Computed values

Formula & Space group & Theory & Result & experiment \\
\hline
AlN & - & MEAM (force field) & single-crystal elastic constant C44 69.19 GPa; Poisson's ratio (Hill) 0.365; estimated Vickers hardness (empirical correlation) 10.60 GPa; polycrystalline longitudinal sound velocity 10.06 km/s; shear sound speed (polycrystalline) 4.640 km/s; elastic Debye temperature θ$_D$ 712.1 K & C44 = 118 GPa (hexagonal, single crystal, 298 K), Poisson's ratio = 0.24 (ceramic, 298 K, hot-pressed), Vickers hardness = 1200 kgf/mm², or 11.77 GPa (hexagonal), longitudinal speed of sound = 11 km/s, transverse speed of sound = 6.27 km/s (ceramic, hot pressed, 1% porosity), Debye temperature = 950 K (hexagonal, from elastic constants, from polycrystalline elastic constants) \\
Nb$_2$Ti$_3$N$_5$ & I4/mmm, #139 & MACE-MPA-0 (machine-learned potential) & single-crystal elastic constant C44 80.76 GPa; Poisson's ratio (Hill) 0.300; polycrystalline longitudinal sound velocity 8.223 km/s; shear sound speed (polycrystalline) 4.398 km/s; elastic Debye temperature θ$_D$ 675.7 K & - \\
Ti$_5$SiN$_8$ & R$\bar{3}$m, #166 & PET-MAD-S 1.6 (machine-learned potential) & single-crystal elastic constant C44 81.78 GPa; Poisson's ratio (Hill) 0.305; polycrystalline longitudinal sound velocity 9.337 km/s; shear sound speed (polycrystalline) 4.945 km/s; elastic Debye temperature θ$_D$ 752.5 K & - \\
GeSi7C8 & P3m1 & SevenNet-l3i5 (machine-learned potential) & single-crystal elastic constant C44 106.1 GPa; Poisson's ratio (Hill) 0.251; estimated Vickers hardness (empirical correlation) 18.88 GPa; polycrystalline longitudinal sound velocity 10.31 km/s; shear sound speed (polycrystalline) 5.944 km/s; elastic Debye temperature θ$_D$ 891.3 K & - \\